Calculated properties

the P-for-Si substitution in layer 3 of a-Ti$_{0.50}$(Si,Ge)0.50/Si$_{0.5}$Ge$_{0.5}$ interface sample 1 (site 1, NN: 2 Ge + 2 Si) was studied in DFT-r2SCAN, where its change in volume relative to the undoped structure equals -0.224 Å3, its residual energy E$_{res}$ after removing the dopant equals 0.0011 eV and its magnitude of the residual volume change ΔV$_{res}$ after dopant removal equals 0.47 Å3.

Within DFT-r2SCAN, Se substituted for Ge in an amorphous Ti$_{0.50}$(Si,Ge)0.50 contact layer on Si$_{0.5}$Ge$_{0.5}$ (wide sample 7, site 12, 4 Ti and 2 Ge neighbors) is found to have a change in volume relative to the undoped structure of 2.06 Å3, a residual energy E$_{res}$ after removing the dopant of -1e-05 eV and a magnitude of the residual volume change ΔV$_{res}$ after dopant removal of 0.015 Å3.

the As-on-Si defect in atomic layer 4 (site 4, next to 4 Si atoms) of the Si/amorphous Ti$_{0.50}$Si$_{0.50}$ junction, sample 9 was studied in DFT-r2SCAN, where its change in volume relative to the undoped structure equals 4.44 Å3, its residual energy E$_{res}$ after removing the dopant equals 0.00039 eV and its magnitude of the residual volume change ΔV$_{res}$ after dopant removal equals 0.084 Å3.

substitutional Ga on Si site 6 (2 Ti and 4 Si neighbours) in plane 2 of the a-Ti$_{0.50}$Si$_{0.50}$/Si contact (wide sample 3) was studied in DFT-r2SCAN, where its change in volume relative to the undoped structure equals 5.39 Å3, its residual energy E$_{res}$ after removing the dopant equals 0.0015 eV and its magnitude of the residual volume change ΔV$_{res}$ after dopant removal equals 0.063 Å3.